Simulation summary

At the r2SCAN-L level, an iron dopant on a nickel site in Ni2B (dinickel boride) (space group I4/mcm, tetragonal) (1 in 16) shows a D(E) averaged from about 0.4 eV below to about 0.4 eV above EF of 0.657 states/eV per atom, a spin polarisation of the electronic states near the Fermi level of -10.44 %, a total spin moment per cell of 2.946 Bohr magnetons and a highest spin moment of any atom of 2.228 Bohr magnetons.
At the MVS level, an antimony dopant on a silicon site (next to 2 Si and 6 Zr) in ZrSi2 (zirconium disilicide) (space group C2/c, monoclinic) (1 in 20) shows a D(E) averaged from about 0.4 eV below to about 0.4 eV above EF of 0.275 states/eV per atom.